Simulation summary

hydroxylated monoclinic HfO2(-111), with 2.3 terminal OH and 2.3 bridging OH per nm², after replacing 0.8 OH per nm² by Cl, reaction OH(surface) + HCl(g) → Cl(surface) + H2O(g), 1.31 nm² cell by rev-vdW-DF2//r2SCAN+rVV10 (remark: not checked against measurements) → average reaction energy from zero to this coverage -0.44 eV
α-Al2O3 (R-3c, rhombohedral), Ge-for-Al substitution (Ge_Al), charge 0, spin 1/2, about C3 symmetry, nucleus: O with 4 Al at 1.84 to 1.99 Å, 4.18 Å from the atom with the most spin, mean of 3 alike by DD-PBE0 on HSE06 geometries (remark: this charge is never the stable one) → Fermi contact hyperfine coupling a_iso of ¹⁷O -5.58 MHz, ¹⁷O dipolar hyperfine coupling T (A∥ = a_iso + 2T) -0.81 MHz, ¹⁷O quadrupole coupling constant 2.21 MHz, Voronoi spin population of the atom 0.005 electrons
TiSi2 (Fddd, orthorhombic), freestanding (001) thin film (t = 1.7 nm), cell axes a, b, c in order of increasing length, atomic layers: 8, adsorbate: ordered atomic O on the top side, areal density: 5.1 atoms/nm² by r2SCAN meta-GGA (remark: not checked against measurements) → adsorption energy per O atom relative to ½ O2 (negative = bound, no ZPE) -3.69 eV
formation of [Fe(CH5N)(H2O)5]³⁺ from [Fe(H2O)6]³⁺ and CH5N in water with loss of H2O, ligand, in any protonation state: methylamine by PBE0-D3(BJ)/SMD//B3LYP-D4 with 12 explicit outer waters (remark: the same calculation in ωB97M-V/SMD missed its lab check; the method's mean absolute error on like measurements is 2.2 log units) → log₁₀ K_bind (25 °C) 2.5
bare Pt(111), C atom (in C9H9O3Ru; bonded to 2 H, C and Ru; C-C 1.44 Å, C-Ru 2.20 Å) of the adsorbed product of the step Ru(dmbd)(CO)3 → C9H9O3Ru* + H* (Ru(dmbd)(CO)3 dissociates at a C-H bond of one of the diene's methyls; dmbd = 2,3-dimethylbutadiene), coverage 0.94 per nm² by r2SCAN on r2SCAN+rVV10 geometries (remark: the program warned about the relaxation's electronic state; the product may have lower forms) → atoms-in-molecules (AIM) charge on C in the ground state -0.14 e, Bader charge on core-ionised C, counting the hole's positive charge -1.17 e, screening electrons gained by the adsorbate with the core hole (Bader count, which overstates charge transfer) 0.80
dissociative attachment process e + SiH2(NCO) → H⁻ + SiH(NCO) in the gas phase by ωB97M-V//ωB97X-D3(BJ) (remark: not checked against measurements) → 0 K thermochemical limit for the reaction 1.64 eV
fcc Ir, migration of the Mg_Ir–Vac_Ir pair, path: the lowest for long-range travel by RPBE → migration energy 2.51 eV
Ru (P6_3/mmc, hexagonal), N_i–N_i defect pair, supercell: 96 sites, separation: 4.31 Å, shared host neighbors: none, Ru neighbors of each N: 6 by PBEsol on rescaled r2SCAN geometries (remark: not checked against measurements; may not be converged with the k-mesh) → binding energy Eb (positive values indicate an attractive interaction) 0.007 eV
electron-attachment-induced PH3 loss from gas-phase Fe(CO)4(PH3) giving Fe(CO)4⁻ by PBE0-D3(BJ)//ωB97X-D3(BJ) (remark: not checked against measurements; the double hybrid and the other functionals disagree) → 0 K thermochemical limit for the reaction -0.87 eV
the gas-phase dissociation HfClBr3 → HfClBr2 + Br by PBE0-D3(BJ)//ωB97X-D3(BJ) (remark: not checked against measurements) → bond dissociation energy (BDE) at 0 K 4.51 eV
amorphous indium gallium zinc oxide with an atomic ratio of In:Ga:Zn = 1:3:6, O atom (neighbours Zn at 1.88 Å (which has 4 O), Zn at 1.97 Å (5 O), Zn at 2.01 Å (4 O), Ga at 2.15 Å (5 O); 3.74 Å from the defect) at interstitial H (charge -1; as H on metal; nearest metals Zn at 1.6 Å, Zn at 1.7 Å, Zn at 2.7 Å, Zn at 3.0 Å and Zn at 3.0 Å) by HSE06 ΔSCF on r2SCAN geometries (remark: not checked against measurements; a learned potential made the glass; usually not the lowest form at this charge; without the cell's charged background, about 0.2 eV higher per unit of positive charge) → O 1s BE shift vs. mean O BE of the defect-free film -0.57 eV
gas-phase reaction Ru(iPr-amd)2(CO)2 + NH3 → Ru(NH2)(iPr-amd)(CO)2 + HiPr-amd, iPr-amd: N,N'-diisopropylacetamidinato by PBE0-D3(BJ) (remark: not checked against measurements) → heat of reaction at 298 K (ΔH, negative if exothermic) 127.4 kJ/mol, ΔS(298 K, 1 bar) for the reaction 80 J/(mol K)
interstitial oxygen in amorphous indium gallium oxide (In:Ga = 1:1), at a site where it rests at charge 0 as a peroxide ion, with O bonded to Ga at 1.89 Å, In at 2.21 Å, and O bonded to In at 2.15 Å, Ga at 2.27 Å, In at 2.37 Å by r2SCAN meta-GGA (remark: a learned potential made the glass; not checked against measurements, and a related check on crystals missed; a single hole may be bound too weakly; one site in one model) → acceptor level (0/-) below Ec 0.75 eV, double acceptor level (-/2-) below Ec 0.78 eV, acceptor level (0/-) above Ev 0.76 eV, double acceptor level (-/2-) above Ev 0.74 eV
wurtzite AlN alloyed with Mg and Hf at 16.7% and 16.7% of the cation sites, respectively, (0001) film, -2% epitaxial strain, one Al32Mg8Hf8N48 SQS supercell, single-domain state by DFT-LDA (remark: the same calculation in r2SCAN+rVV10 missed its lab check) → effective piezoelectric coefficient d33,f of a clamped film along the film normal 7.13 pm/V
tetragonal TiBaO3, Fe-for-Ti substitution (Fe_Ti) by r2SCAN with HSE06 band edges (remark: the perfect host is probably unstable at 0 K; less sure for a partly filled d or f shell; the host's gap is unsure; this method missed its lab check) → double acceptor level (-/2-) above Ev 2.76 eV, double acceptor level (-/2-) below Ec 0.55 eV
amorphous oxide of In and Ga in the atomic ratio 3:1, Ga atom (bonded to 5 O at 1.82 to 2.10 Å), quenched sample no. 4, free of defects by LAK on r2SCAN geometries (remark: such values missed their lab check; a learned potential made the glass) → C_Q(⁷¹Ga) 16.1 MHz
free-standing (110) film of 10 cation layers cut from zinc blende (F-43m) GaN, bare slab, Miller indices for a 4.5 × 4.5 × 4.5 Å cell by r2SCAN+rVV10 (remark: not checked against measurements) → average bond length in cation layer 1 from the surface (averaged over both surfaces) 1.868 Å, average bond length in cation layer 2 from the surface (averaged over both surfaces) 1.949 Å, average bond length in cation layer 3 from the surface (averaged over both surfaces) 1.954 Å, average bond length in cation layer 4 from the surface (averaged over both surfaces) 1.948 Å, average bond length in cation layer 5 from the surface (averaged over both surfaces) 1.948 Å
gaseous NiF, name: nickel monofluoride by PBE0-D3(BJ)//ωB97X-D3(BJ) (remark: not checked against measurements; a ground state's spin is unsure; not a one-electron transition, so may not be a spectrum's first strong band) → vertical detachment energy of the anion 1.60 eV
wurtzite AlN with Mg on 8.33% of the cation sites and Ti on 8.33% of the cation sites, (0001) film at -2% biaxial strain, one quasi-random Al40Mg4Ti4N48 cell by DFT-LDA (remark: the same calculation in r2SCAN+rVV10 missed its lab check) → electronic dielectric constant in the basal plane 4.87, optical dielectric constant along the c-axis 5.27
gas-phase formation of Hf(CH3O)3Cl and CH3OH from Hf(CH3O)4 and HCl by protonolysis by CCSD(T)//ωB97X-D3(BJ) (remark: the same calculation in ωB97M-V missed its lab check on transition metals' reaction enthalpies) → heat of reaction ΔH at 298 K -34.0 kJ/mol
N2* → 2 N* on the Si-terminated (112) surface of tetragonal MoSi2 with 9.7 preadsorbed N atoms per nm², supercell area of 1.24 nm² by r2SCAN+rVV10//rev-vdW-DF2 (remark: the same calculation in rev-vdW-DF2 missed its lab check on clean surfaces' barriers; the layer has a lower arrangement that the search missed; the surface itself rearranges; may include a further rebuilding of the surface) → Ea,app (from the gas-phase reactant) 0.41 eV, transition-state energy relative to that on the clean surface, both referenced to the gas phase -0.53 eV
bond cleavage in isolated Fe(CO)3(PH3)⁻ giving Fe(CO)2(PH3)⁻ + CO by ωB97M-V//ωB97X-D3(BJ) (remark: not checked against measurements; the double hybrid and the other functionals disagree; a ground state's spin is unsure) → D(0 K) 1.96 eV
InNi2Lu2 (Cmmm, orthorhombic), relaxed using the r2SCAN functional, c the shortest axis and b the longest by r2SCAN+SOC + Boltzmann transport with a constant mean free path (remark: the same calculation in r2SCAN missed its lab check; a component's sign depends on the scattering that is assumed; so anisotropic that a polycrystal's value can lie far from the mean) → ordinary Hall coefficient for B ∥ a and ωcτ ≪ 1 at 295 K (RH < 0 for electrons) -4.01 ×10⁻¹⁰ m³/C, weak-field ordinary Hall coefficient at 295 K with the magnetic field along the b axis 0.392 ×10⁻¹⁰ m³/C, initial slope dρ_H/dB of the ordinary Hall resistivity at 295 K for B ∥ c (negative if electron-like) 0.112 ×10⁻¹⁰ m³/C, directional mean of the ordinary Hall coefficient for ωcτ ≪ 1 at 295 K (RH < 0 for electrons) -1.17 ×10⁻¹⁰ m³/C
wurtzite AlN containing 16.7 at.% ytterbium relative to total cations, zero external stress, random alloy modelled by one Al40Yb8N48 SQS by HSE06 hybrid DFT (remark: this method missed its lab check; 4f levels left out) → calculated VBM–CBM gap (counting any defect levels) 4.83 eV
gaseous Ru(PH3), name: (phosphine)ruthenium by ωB97M-V//ωB97X-D3(BJ) (remark: a species has a lower, rearranged form) → weight of Ru-centered 4d orbitals in the vertical-ionization hole orbital 57 %, weight of Ru-centered 5s orbitals in the vertical-ionization hole orbital 34 %, weight of P-centered 3p orbitals in the vertical-ionization hole orbital 7 %, root-mean-square radius of the orbital emptied on vertical ionisation 1.6 Å
β-Si3N4(0001) with surface densities of 6.0 nm⁻² for NH2 and 6.0 nm⁻² for NH, band of the bend of NH bonded to two Si (the higher in wavenumber of 2 such; 2 modes per cell) at the reacting site before the step N-H* + MoF6 → N-MoF5* + HF, 1.5 nm² surface cell by DFT (PBEsol) (remark: such values missed their lab check in r2SCAN+rVV10) → intensity-weighted mean harmonic frequency 1190 1/cm
SiO2 (amorphous, Si-CH3 surface density 4.1/nm²), reaction Ru(tmm)(CO)3 → Ru(tmm)(CO)2* + CO (Ru(tmm)(CO)3 = tricarbonyl(trimethylenemethane)ruthenium), surface cell area 1.45 nm², p = 10 Pa by transition-state theory on HSE06-D3(BJ)//r2SCAN+rVV10 (remark: r2SCAN+rVV10 missed its lab check on sticking probabilities; may include the release of crowding strain; one patch of a glass that a learned potential made; the saddle may be that of another motion; the slab may have a lower form) → lg(r_net / s⁻¹) per site, competing pathways excluded, T = 150 °C -12.9, lg(r_net / s⁻¹) per site, competing pathways excluded, T = 250 °C -10.1, lg(r_net / s⁻¹) per site, competing pathways excluded, T = 350 °C -8.1, lg(r_net / s⁻¹) per site, competing pathways excluded, T = 450 °C -6.7
elementary step AlClI* + * → AlCl* + I* on Al3Ti(110) with Al termination by RPBE//rev-vdW-DF2 → energy barrier for the surface reaction from the adsorbed initial state 0.18 eV
amorphous InGaZnO4 of low density (4.75 g/cm³), In atom (bonded to 5 O; 3.33 Å from the defect) at interstitial H (charge -1; as a hydroxyl; nearest metals Zn at 2.4 Å, In at 2.5 Å, Zn at 2.5 Å, Zn at 2.9 Å and Ga at 3.1 Å) by LAK on r2SCAN geometries (remark: such values missed their lab check, which had only other elements; a learned potential made the glass; metals trap two of the electrons, and in HSE06 such forms are almost never as stable as charge +1) → nuclear quadrupole interaction constant C_Q(¹¹⁵In) 212 MHz
gas-phase ion-pair formation e⁻ + Sn(CH2tBu)Cl3 → Sn(CH2tBu)Cl2⁺ + Cl⁻ + e⁻ by r2SCAN-D4//ωB97X-D3(BJ) (remark: not checked against measurements) → 0 K thermochemical limit for the reaction 7.49 eV
single N-for-O substitution in an amorphous oxide with cation composition In:Ga:Zn = 1:4:1, in place of an O atom that had three Ga neighbors at 1.88, 1.89 and 2.00 Å, Fermi level at the bottom of the conduction band, with 1/2 N2 and 1/2 O2 as references by HISS (remark: a learned potential made the glass; not checked against measurements, and a related check on crystals missed; a single hole may be bound too weakly; one site in one model; may include the glass's own relaxation) → charged-state formation energy (q = 0) 5.22 eV
Si(001)-2×1 surface without adsorbates, band of the wag of SiH2 bonded to two Ge (one mode per cell) at the reacting site after the step SiH2(g) → SiH2* (at neighbouring atoms of two dimers in one row (bare Ge and bare Ge)), 2.4 nm² surface cell by r2SCAN+rVV10 (remark: the product may have lower forms) → ν̃_harm 636 1/cm, vibrational wavenumber in the harmonic approximation with hydrogen exchanged for deuterium 473 1/cm